DFT results

* hcp copper: r2SCAN density of states within about 0.2 eV of the Fermi level 0.309 states/eV per atom, mean Fermi velocity 10.08 10⁵ m/s, shear modulus (Hill average) 56.71 GPa, Young's modulus (Hill average) 152.3 GPa, energy relative to the fcc structure 8.01 meV/atom, Poisson's ratio (Hill average) 0.343 [measured: Cu (fcc, Fm-3m): shear modulus 46 GPa; Cu (phase not stated): Young's modulus 117 GPa (polycrystal, 75 K, 99.98% Cu), Poisson's ratio 0.35 (rolled, annealed)]
* BiIn₄Te₃ (I4/mmm): PBEsol density of states within about 0.2 eV of the Fermi level 0.362 states/eV per atom
* Cr₇Si (Pm3̄): r2SCAN density of states within about 0.2 eV of the Fermi level 0.769 states/eV per atom
* In3Al2P5 (R-3m): WC density of states within about 0.2 eV of the Fermi level 0.489 states/eV per atom
* Ti₃Si (Pm3̄n), fixed V₃Si cell: rev-vdW-DF2 density of states within about 0.2 eV of the Fermi level 1.120 states/eV per atom
* Ta2SnS4Se2 (P3m1): r2SCAN+D3(BJ) density of states within about 0.2 eV of the Fermi level 0.642 states/eV per atom
* In₂Pd₂AgAu (P3m1), biaxial ε∥ = +1%, (0001) plane: AM05 density of states within about 0.2 eV of the Fermi level 0.383 states/eV per atom
* ZnSiS (P3m1): vdW-DF-cx density of states within about 0.2 eV of the Fermi level 0.304 states/eV per atom, mean Fermi velocity 8.658 10⁵ m/s
* Mn2BiSb3 (Fmm2): PBEsol density of states within about 0.2 eV of the Fermi level 0.625 states/eV per atom, spin polarisation near the Fermi level -5.68 %, largest spin moment on one atom 2.962 μB
* PtCoLaSi₂ (P4/nmm): PBEsol+SOC density of states within about 0.2 eV of the Fermi level 0.562 states/eV per atom, largest spin moment on one atom 0.537 μB, largest orbital moment on one atom, in size 0.024 μB
* Cu₃Ge (copper germanide) (I4/mmm): PBEsol density of states within about 0.2 eV of the Fermi level 0.267 states/eV per atom, mean Fermi velocity 8.336 10⁵ m/s
* WNb2Mo4 (R3m): HSE06 density of states within about 0.2 eV of the Fermi level 0.637 states/eV per atom
* Ru₅W (P6̄2m): AM05 density of states within about 0.2 eV of the Fermi level 0.760 states/eV per atom
* NiMo₄Cr (P3m1), fixed WMo₄Ni cell: r2SCAN (remark: doubtful: the run may have ended in a false, metastable or unconverged electronic or spin state) density of states within about 0.2 eV of the Fermi level 1.150 states/eV per atom, largest spin moment on one atom 0.002 μB
* YMg₅ (Cmmm): HSE06 density of states within about 0.2 eV of the Fermi level 0.457 states/eV per atom
* Si (silicon) (Pm3̄n): PBEsol (remark: doubtful: the k-mesh, or the interpolation on it, may be too coarse) density of states within about 0.2 eV of the Fermi level 0.471 states/eV per atom
* BSe (boron monoselenide) (P6₃/mmc): rev-vdW-DF2 density of states within about 0.2 eV of the Fermi level 0.200 states/eV per atom, mean Fermi velocity 10.59 10⁵ m/s, energy relative to the R-3m structure 1146 meV/atom
* Hf₇Te (Fm3̄m): r2SCAN density of states within about 0.2 eV of the Fermi level 1.137 states/eV per atom, shear modulus (Hill average) 51.08 GPa, Young's modulus (Hill average) 132.9 GPa, elastic constant C11 147.4 GPa, elastic constant C12 92.85 GPa, elastic constant C44 77.62 GPa
* Ga₄NAs₃ (Cm), at a pressure of 5 GPa: PBEsol density of states within about 0.2 eV of the Fermi level 0.057 states/eV per atom
* PSeO (I4/mmm): r2SCAN density of states within about 0.2 eV of the Fermi level 0.143 states/eV per atom
* AgV₃ (Pm3̄m): r2SCAN+rVV10 density of states within about 0.2 eV of the Fermi level 1.625 states/eV per atom, mean Fermi velocity 2.412 10⁵ m/s
* Al₄CuCo₃ (P2/m), +1.2% uniaxial strain parallel to [001]: LAK density of states within about 0.2 eV of the Fermi level 0.480 states/eV per atom
* CuPt₃Ge₆ (R3̄m), +2% uniaxial strain parallel to [0001]: r2SCAN density of states within about 0.2 eV of the Fermi level 0.322 states/eV per atom, energy relative to the unstrained cell 3.486 meV/atom, uniaxial stress, positive in tension 3.176 GPa
* MnCr5 (Cmmm): PBEsol density of states within about 0.2 eV of the Fermi level 0.992 states/eV per atom
* Zr₆CAs (R3̄): MS-B86bl density of states within about 0.2 eV of the Fermi level 0.624 states/eV per atom
* CrTi₂ (I4/mmm): LDA (VWN) density of states within about 0.2 eV of the Fermi level 1.776 states/eV per atom, mean Fermi velocity 2.357 10⁵ m/s
* Al₃Co₄Si (R3), applied [11̄00]–[0001] shear of +5.4%: r2SCAN density of states within about 0.2 eV of the Fermi level 0.744 states/eV per atom, energy relative to the unstrained cell 11.01 meV/atom, shear stress 5.597 GPa
* Mo₃B₄ (Immm), fixed Cr₃B₄ cell: r2SCAN-L density of states within about 0.2 eV of the Fermi level 0.339 states/eV per atom
* Pt2PdTeSe5 (Cm): PBEsol (remark: doubtful) density of states within about 0.2 eV of the Fermi level 0.311 states/eV per atom
* AlCr₆Si (P4/mmm): PBEsol+SOC (remark: doubtful) density of states within about 0.2 eV of the Fermi level 0.560 states/eV per atom, largest spin moment on one atom 1.867 μB, largest orbital moment on one atom, in size 0.011 μB
* ReCl₆ (rhenium hexachloride) (P3̄1m), biaxial ε∥ = +1%, (0001) plane: PBEsol+SOC density of states within about 0.2 eV of the Fermi level 0.683 states/eV per atom, largest spin moment on one atom 0.545 μB, largest orbital moment on one atom, in size 0.171 μB
* GaAu₆Ag₂Sb (C2): PBEsol density of states within about 0.2 eV of the Fermi level 0.287 states/eV per atom